{"compound": "(101)-oriented Sc4Zn surface", "space_group": "I4/mmm, No. 139", "system": "9.6 Å thick film", "method": "rev-vdW-DF2", "remark": "doubtful: it includes the strain energy of another functional's geometry", "E_surf [J/m²]": 1.48}
{"compound": "(100)-oriented Y4Al2O surface", "space_group": "I4/mmm, No. 139", "system": "11.4 Å thick film", "method": "HSE06", "theoretical band gap Eg [eV]": 0.00}